First-principles data

Compound	Space group	System	Functional	Remark	Result
Ag4HgGe2S7	Cc	-	OFR2	-	theoretical widest gap in the density of states around EF 0.636 eV; theoretical HOMO-LUMO energy gap ΔEHL 0.636 eV
chalcopyrite zinc tin diarsenide	I-42d	Hf_{Sn} center, 1 out of 8	r²SCAN+D3(BJ)	doubtful: it includes the strain energy of another functional's geometry	substitution energy -0.53 eV
ScTl5S4	C2/m	sheet, 1 layer	r²SCAN+rVV10	-	CBM effective mass 0.27 m0
LuPb2	I4/mmm	(100) surface, 9.6 Å film	r²SCAN+SOC	-	work function Φ 3.86 eV
Ba5Sr2	-	(11-20) film, t_film ≈ 10 Å, surface ∥ parent {110}_cubic, outermost Ba → La	vdW-DF3-opt2	-	density of states N(E) averaged over approximately EF ± 0.2 eV 1.698 states/eV per atom
La8AuZn2	C2/m	-	PBEsol	-	density of states N(E) averaged over approximately EF ± 0.4 eV 1.135 states/eV per atom; Hill shear modulus 12.17 GPa; E_VRH 33.14 GPa; Poisson's ratio (Voigt–Reuss–Hill average) 0.362; longitudinal wave speed cL in a polycrystal 2.754 km s⁻¹; shear sound speed (polycrystalline) 1.281 km s⁻¹
BaSr3V2O8	Amm2	-	HSE06	-	largest atomic spin magnetic moment 0.955 Bohr magnetons
tantalum(IV) selenide	P-6m2	Sb_{Se} center (site 3 of 4), 1 out of 24	LDA	-	density of states N(E) averaged over approximately EF ± 0.4 eV 0.695 states/eV per atom
rhombohedral elemental antimony	R-3m	Pt_{Sb} center, 1 out of 32	r2SCAN	-	substitution energy 0.10 eV
IrNi4Zn5(110) surface	P4/mmm	t_film = 8.3 Å	BEEF-vdW	doubtful: it includes the strain energy of another functional's geometry	specific surface energy 1.39 J/m²
Ag2Al(110) surface	P4/nmm	t_film = 8.1 Å	r2SCAN	doubtful	density of states N(E) averaged over approximately EF ± 0.2 eV 0.331 states/eV per atom
delafossite copper indium oxide	R-3m	S_{O} center, doped with 6.25% sulfur	DD-r²SCANH	doubtful: differences from other cells or methods may come from unequal k-meshes, smearings or other settings	theoretical widest gap in the density of states around EF 2.345 eV; theoretical HOMO-LUMO energy gap ΔEHL 2.345 eV